[r2SCAN+rVV10] F-covered InP(110) at a coverage of 20.4 F atoms/nm², starting from the clean surface, removal of one surface atom as PF3(g), 1.47 nm² cell (remark: not checked against measurements; a rebuilt layer, which a real surface needn't reach; an upper bound): removal energy at the easiest site found, with any ligands taken from the surface = 0.60 eV
[r2SCAN ΔSCF on HSE06 geometries] non-crystalline Al2O3 layer over a non-crystalline Si3N4 underlayer, N atom (bonded to 2 Si at 1.71 to 1.73 Å and 1 Al at 1.89 Å; 0.2 Å into the amorphous Al2O3 from the interface) in a stack (remark: atoms' shifts narrowly missed their lab check; one small model of the interface; the band offset between the layers probably has the wrong sign): N 1s binding energy shift relative to the average inside the amorphous Si3N4 = -0.38 eV
[r2SCAN meta-GGA] amorphous In-Ga-Zn-O (In:Ga:Zn = 1:3:2), O atom (bonded to 3 In and 1 Zn; 3.88 Å from the defect) at an O vacancy holding one H (charge -1; as H on metal; the missing O was bonded to 1 In, 1 Ga and 2 Zn; nearest metals Zn at 1.4 Å, Ga at 1.6 Å, Zn at 2.3 Å, In at 2.4 Å and Ga at 3.4 Å) (remark: not checked against measurements; a learned potential made the glass; it may ionize in a larger cell; metals trap two of the electrons, and in HSE06 such forms are almost never as stable as charge +1; without the cell's charged background, about 0.2 eV higher per unit of positive charge; with the core hole its sign may differ): initial-state O 1s binding energy relative to the average for oxygen in the defect-free film = 0.04 eV, O 1s binding energy shift without final-state effects, relative to the same atom in the absence of the defect = -0.06 eV
[r2SCAN meta-GGA] amorphous In-Ga-Zn-O (In:Ga:Zn = 2:1:2), O atom (bonded to 2 Ga and 1 Zn; 3.80 Å from the defect) at interstitial H (charge -1; as a hydroxyl; nearest metals Zn at 2.3 Å, Ga at 2.5 Å, Ga at 2.5 Å, Zn at 2.6 Å and Zn at 2.8 Å) (remark: not checked against measurements; a learned potential made the glass; metals trap two of the electrons, and in HSE06 such forms are almost never as stable as charge +1; without the cell's charged background, about 0.2 eV higher per unit of positive charge; with the core hole its sign may differ): initial-state O 1s binding energy relative to the average for oxygen in the defect-free film = 0.09 eV, O 1s binding energy shift without final-state effects, relative to the same atom in the absence of the defect = 0.03 eV
[r2SCAN on r2SCAN+rVV10 geometries] low-cristobalite SiO2 (101) facet terminated by single silanols at 4.9/nm², O atom (in C4H10AlO4; bonded to C and O; accepting an H bond from O) of the adsorbed product of the step O-AlMe(OiPr)* + O3 → O-Al(OiPr)(OOOMe)* (earlier: AlMe2(OiPr) monomer binds at O-H and loses Me as CH4), coverage 0.61 per nm² (remark: the product may have lower forms; less sure, as electrons probably drifted into a level that the hole pulls down): Bader atomic charge q(O) in the core-hole final state, hole charge counted = -0.41 e, gain in QTAIM electron population of the adsorbate due to the core hole (exaggerates the charge transfer) = 0.12
[scalar-relativistic MP2] isolated neutral B–Ge diatomic system, lowest electronic state found, head-on collision, by centre-of-mass energy (remark: not checked against measurements): internuclear separation at closest approach for E = 1 eV = 1.476 Å, internuclear separation at closest approach for E = 3 eV = 1.397 Å, internuclear separation at closest approach for E = 10 eV = 1.219 Å, internuclear separation at closest approach for E = 30 eV = 0.991 Å, internuclear separation at closest approach for E = 100 eV = 0.726 Å, internuclear separation at closest approach for E = 300 eV = 0.527 Å
[HISS] monoclinic hafnia, Co at the Hf position, net spin 3 μB at charge +2 and 2 μB at charge +1, in a metastable form at charge +2 (remark: the same atoms are lower as another defect; the spin is unsure): configuration coordinate displacement ΔQ for the +2/+1 transition = 3.56 amu^½ Å, largest atom displacement on changing charge state, +2/+1 = 0.17 Å
[r2SCAN meta-GGA] corundum (aluminum oxide), Ge at the Al position adjacent to N at the O position, charge 0: net Bader charge of one oxygen atom located 2.9 Å from the centre of the defect = -1.58 e, mean Bader charge on 2 O atoms at 3.0 Å from the defect centre = -1.69 e, net Bader charge of one aluminum atom located 3.2 Å from the centre of the defect = 2.52 e, net Bader charge of one oxygen atom located 3.3 Å from the centre of the defect = -1.68 e, net Bader charge of one oxygen atom located 3.4 Å from the centre of the defect = -1.68 e
[r2SCAN meta-GGA] amorphous In-Ga-Zn oxide (In:Ga:Zn = 3:1:2), O atom (bonded to 3 In and 1 Ga at 1.85 to 2.42 Å), defect-free, quenched sample 1 (remark: such values missed their lab check; a learned potential made the glass): C_Q(¹⁷O) = -3.96 MHz, EFG asymmetry parameter η = 0.57
[DFT-LDA] polar orthorhombic (Pca21) Hf0.5Zr0.5O2 with Ge on 6.25% of the cation sites, (001) film at -1% biaxial strain, one quasi-random Hf15Zr15Ge2O64 cell, uniform polarization reversal through the tetragonal structure (remark: not checked against measurements): transition-state energy for polarization switching, relative to the initial polar state = 36.8 meV per formula unit, energy difference between the reversed and initial states at fixed dopant positions = 9.5 meV per formula unit, ferroelectric polarization Ps along c, half of the total reversal 2P_s = 52.4 μC/cm2
[r2SCAN meta-GGA] amorphous In-Ga-Zn-O (In:Ga:Zn = 1:4:1), O atom (bonded to 2 Ga and 1 Zn; 2.69 Å from the defect) at an O vacancy (charge +2; the missing O was bonded to 1 In and 2 Ga; nearest metals Ga at 1.7 Å, Ga at 2.1 Å, In at 2.8 Å, Zn at 3.0 Å and Ga at 3.4 Å) (remark: not checked against measurements; a learned potential made the glass; without the cell's charged background, about 0.2 eV higher per unit of positive charge; with the core hole its sign may differ): initial-state O 1s binding energy relative to the average for oxygen in the defect-free film = 0.71 eV, O 1s binding energy shift without final-state effects, relative to the same atom in the absence of the defect = -0.03 eV
[LAK on r2SCAN geometries] amorphous In-Ga-Zn-O (In:Ga:Zn = 1:1:4), O atom (neighbours Ga at 1.86 Å (which has 4 O), Zn at 1.96 Å (3 O), In at 2.09 Å (5 O); 2.67 Å from the defect) at an O vacancy (charge +1; the missing O was bonded to 1 In and 2 Zn; nearest metals Zn at 1.6 Å, Zn at 1.7 Å, Zn at 2.7 Å, In at 3.0 Å and In at 3.1 Å) (remark: a learned potential made the glass; it may ionize in a larger cell; this form is never the stable one in HSE06): local s spin magnetization inside the PAW sphere = 0.004 electrons, p-orbital spin population in the atom's PAW sphere = 0.042 electrons
[r2SCAN on r2SCAN+rVV10 geometries] slab model of the monoclinic Hf0.5Zr0.5O2 (-101) surface (P21/c, free-standing, 10 cation layers), Hf and Zr in alternate planes, bare (remark: not checked against measurements): surface energy σ (mean of both faces) = 1.52 J m⁻², ΔE vs. bulk monoclinic (P21/c) = 333.4 meV per cation, vacuum-level difference ΔE_vac between the two sides (absolute value) = 0.01 eV
[r2SCAN+rVV10] B/P co-doped amorphous silica (3 B and 2 P per 14 Si, Si28B6P4O75 supercell), one N2 molecule, at one cell's lowest site, centred 3.06 Å from the nearest atom of the undisturbed glass, closest contact N to O 3.03 Å, at rest (remark: the glass is a bond-switching model): rigid-host harmonic ω_max of the guest = 2490 cm⁻¹, ω_harm of the guest (2nd highest mode, fixed host) = 140 cm⁻¹, 3rd highest harmonic frequency from the guest-only partial Hessian = 140 cm⁻¹, 4th highest harmonic normal-mode frequency of the gas species with the glass network fixed = 90 cm⁻¹, 5th highest harmonic normal-mode frequency of the gas species with the glass network fixed = 70 cm⁻¹, 6th highest harmonic normal-mode frequency of the gas species with the glass network fixed = 50 cm⁻¹
[RPBE//rev-vdW-DF2] CH2C(C)C(CH2)CH2(ads) → CH2CCH2(ads) + CH2CC(ads) on RuAl(100) with Al termination: activation energy from the adsorbed reactant = 1.20 eV
[PBEsol on r2SCAN+rVV10 geometries] rock-salt MgO, (111) film at +1% biaxial strain, space group R-3m, pseudocubic axes a ≤ b ≤ c (remark: not checked against measurements): ⟨Z*aa⟩ of Mg = 1.97 e, mean Born effective charge Z*bb of Mg = 1.97 e, mean Born effective charge Z*cc of Mg = 1.97 e, ⟨Z*aa⟩ of O = -1.97 e, mean Born effective charge Z*bb of O = -1.97 e, mean Born effective charge Z*cc of O = -1.97 e
[ωB97X-D3(BJ)] gaseous SnMe2(vinyl)⁺, singlet, cation of: dimethyl(vinyl)tin: Sn partial atomic charge (Hirshfeld) = 0.83 e, Hirshfeld charge on each CH3 ligand = 0.04 e, Hirshfeld partial charge on the CH=CH2 group = 0.08 e
[PBE0-D3(BJ)//ωB97X-D3(BJ)] gas-phase ion-pair formation e⁻ + Ta(O)Me → TaO⁺ + CH3⁻ + e⁻ (remark: not checked against measurements): thermodynamic threshold energy at 0 K = 10.63 eV
[r2SCAN+rVV10] Si(111), with one H on each top Si atom, etch step (*Si)SiCl3 → *SiCl + SiCl2(g) (SiCl2 leaving), 1.15 nm² cell: bond length of the newly formed Si–Cl bond in the product state = 2.09 Å
[r2SCAN+rVV10] H-terminated Ge(001)-(2×1) except at the reaction site, reaction SiH2(g) → SiH2* (addition to dangling bonds; the Si atom bridges the two sites) at the two atoms of one dimer (bare Ge and bare Ge), 2.56 nm² cell (remark: a structure isn't fully relaxed): zero-point vibrational energy (ZPVE) correction to the reaction energy of the product relative to the separated reactants = 0.15 eV
[r2SCAN ΔSCF] low-density a-InGaZnO4 model with ρ = 5.24 g·cm⁻³, In atom (neighbours O at 2.01, 2.02, 2.11 and 2.12 Å; nearest metal Ga at 3.24 Å; 2.64 Å from the defect) at interstitial H (charge +1; as a hydroxyl; nearest metals Zn at 2.4 Å, In at 2.6 Å, In at 2.9 Å, In at 3.1 Å and Ga at 3.2 Å) (remark: not checked against measurements; a learned potential made the glass; without the cell's charged background, about 0.2 eV higher per unit of positive charge): ΔBE(In 3d) relative to the In mean in the defect-free film = 0.65 eV
[r2SCAN meta-GGA] amorphous In-Ga-Zn-O (In:Ga:Zn = 3:2:1), Ga atom (neighbours O at 1.82, 1.85 and 1.87 Å; nearest metal In at 3.01 Å; 1.54 Å from the defect) with the most spin in its sphere at an O vacancy (charge +1; the missing O was bonded to 3 In and 1 Ga; nearest metals Ga at 1.5 Å, In at 1.9 Å, In at 2.3 Å, In at 2.9 Å and Ga at 3.7 Å) (remark: not checked against measurements; a learned potential made the glass; this method's Ga and In couplings were 30 to 70% too small in two measured radicals; the isotropic part lacks core polarization; this form is never the stable one in HSE06): ⁶⁹Ga isotropic hyperfine coupling constant = 899 MHz, principal value of A(⁶⁹Ga) with the smallest magnitude = 843 MHz, intermediate-magnitude ⁶⁹Ga A-tensor principal component = 848 MHz, principal ⁶⁹Ga HFCC (largest in magnitude) = 1006 MHz
[CCSD(T)//ωB97X-D3(BJ)] gaseous Zn(NEt2), name: (diethylamido)zinc (remark: not checked against measurements): vertical IE = 7.42 eV, vertical electron affinity (VEA) = 1.07 eV, adiabatic EA = 1.34 eV, VDE (anion) = 1.71 eV
[PBE0-D3(BJ)//ωB97X-D3(BJ)] gas-phase dissociation PMe2(SMe) → PMe(SMe) + CH3 (remark: not checked against measurements): bond cleavage energy at 0 K = 2.80 eV
[r2SCAN-D4/SMD//B3LYP-D4] neutral Si–N bond hydrolysis in Si(OH)3–NHCH3 (SiCN cluster model) in water, 3 further explicit waters, in pure water, associative path (remark: this method missed its lab check; ωB97M-V's Si-N barriers are far below those from measured etch rates): overall free-energy barrier ΔG‡ (25 °C, largest climb from the reactants or any earlier minimum) = 36.4 kJ mol⁻¹, common logarithm of the transition-state theory (TST) rate per bond per second in pure water at 25 °C = 6.4
[HISS] 4H-silicon carbide (P6_3mc, hexagonal), Pt interstitial, net spin 0 μB at charge +2 and 1 μB at charge +1 (remark: other motions may carry the capture; such barriers missed their lab check, and real ones can be far lower): non-radiative electron-capture barrier by Marcus theory, starting from charge state +2 = 1.92 eV
[r2SCAN meta-GGA] copper (Fm-3m, cubic), substitutional Ge on the Cu site at the (111) intrinsic stacking fault: Bader charge on Ge at the site closest to the fault plane = -0.05 e, dNN(Ge), site closest to fault plane = 2.548 Å, net atomic charge of Ge from Bader analysis, far from the fault = -0.04 e, nearest-neighbor distance of Ge far from the fault = 2.548 Å, relaxation volume far from the fault = 3.6 Å3
[B3LYP-D4/C-PCM with no outer waters] [Ga(C2H3O2)(H2O)5]2+ in water, octahedral, singlet, ligand bound by 1 carboxyl O; ligand, in any protonation state: acetate: highest harmonic frequency = 3794 cm⁻¹
[RPBE-D3//r2SCAN+rVV10] AlMe2(OiPr) adsorbed on amorphous Si3N4 with 4.3 NH2 and 4.3 NH per nm², coverage 0.86 per nm², intact (remark: not checked against measurements; one small patch, and a learned potential made the glass; counts from the monomer, though the vapour can be largely dimers; the surface is metastable, as it has a lower form): adsorption energy, defined as E(adsorbate/surface) − E(surface) − E(free adsorbate) = -1.81 eV
[r2SCAN+rVV10 + harmonic transition-state theory] regular Hf-O bond near the interface of amorphous HfO2 on monolayer WS2, 2.2 Å into the amorphous HfO2 from interface 1, total charge 0, reaction: Hf-O + H2 → Hf-H + H-O (remark: one path at one site in one model; only H's modes are counted; no tunnelling; not checked against measurements): forward H/D kinetic isotope effect at 125 °C = 2.5, forward H/D kinetic isotope effect at 400 °C = 2.1, hydrogen/deuterium rate ratio of the back reaction at 125 °C = 2.6, hydrogen/deuterium rate ratio of the back reaction at 400 °C = 1.9
[r2SCAN meta-GGA] interstitial O atom at the TiN(111)/C54-TiSi2(001) coincidence interface with Ti termination on the TiN side, one solute atom per 1.38 nm², matched at 7:19 surface cells, rotated by 4.2°, TiN strained by -3.1% and -3.6%, with a the shortest axis and c the longest (remark: this method missed its lab check; an idealized interface, with no sites tried inside the TiN; may not be fully relaxed; the host has moments that may be an artifact; the interface was relaxed in a higher electronic state; the conductor would break within itself first): Rice-Wang embrittlement energy per solute atom, signed negative for embrittlers and positive for cohesion enhancers, solute ending up on the TiSi2 fracture surface = -0.23 eV, shift in the work of separation per unit interface area due to segregation, for cleavage leaving the solute on TiSi2 = -0.03 J m⁻²
[r2SCAN+rVV10] polar Pca2₁ Hf0.5Zr0.5O2 containing Cd on 3.12% of cation sites together with compensating O-site vacancies on 1.56% of O sites, stress-free, one quasi-random Zr16Hf15CdO63 cell: average volume per cation = 33.63 Å3, mean anion polar displacement (fluorite reference) = 0.278 Å